Formula; Symmetry; System; Method; Result
LiCrS2; C2/m, #12; under uniaxial strain of +1% in the [001] direction, other dimensions fixed; MACE-MPA-0 (machine-learned potential); "strain energy per atom 0.552 meV atom⁻¹; axial stress under uniaxial loading (tensile positive) 1.087 GPa"
HfTi2SiO8; Pmmm, #47; pressurized to 7.5 GPa; PBE; me* 0.96 m0
Al5YN6; P4/mmm, #123; -; BLYP; directional harmonic mean hole mass ⟨1/mh*⟩⁻¹ 0.267 m0
GaAl3P3As; Cm, #8; under biaxial strain of -1% in the (001) plane; PBEsol; "directional harmonic mean hole mass ⟨1/mh*⟩⁻¹ 0.272 m0; strain energy per atom 1.998 meV atom⁻¹; mean in-plane stress σ∥ (positive = tensile) -1.496 GPa"